Simulation summary

GGA-PBEsol run on Y4SnWS2 (No. 10) (remark: doubtful: it relaxed to a cell whose proportions differ from the given one's by over 8%) finished: Debye temperature from elastic constants = 267.1 K
r²SCAN run on SrBa2As2 (No. 164) finished: Debye temperature from elastic constants = 166.8 K
DFT-LDA run on BaYSe2Cl (No. 123) finished: Debye temperature from elastic constants = 250.4 K
HSE run on FrAg2CuS2 (No. 12) finished: Debye temperature from elastic constants = 111.2 K
GGA-PBEsol run on Cr3NiN (P-4m2) finished: Debye temperature from elastic constants = 594.8 K
r²SCAN run on HfAu4Cd (No. 12) finished: Debye temperature from elastic constants = 194.3 K
PET-OMat-S (machine-learned potential) run on PuTl3 (Pm-3m) finished: Debye temperature from elastic constants = 136.6 K
GGA-PBEsol run on Cu2CdSnTe4 (Aem2) finished: Debye temperature from elastic constants = 169.5 K
r²SCAN run on vanadium monosulfide (VS) (No. 109) finished: Debye temperature from elastic constants = 664.0 K
r²SCAN run on Ca2PtCuAl4 (No. 38), same cell size and shape as Ba2PtCuAl4 finished: Debye temperature from elastic constants = 254.7 K
HSE12s run on LaRuSi2 (No. 63) finished: Debye temperature from elastic constants = 439.1 K
GGA-PBEsol run on CuCd2AlTe4 (No. 121) finished: Debye temperature from elastic constants = 193.4 K